- Cl2 S1 Sc2 Se1 [Pmm2, No. 25]: DFT-LDA energy of mixing from ScSCl and ScSeCl in the Pmmn structure 9.166 meV/atom, highest zone-centre vibration of the computed cell 342.7 cm⁻¹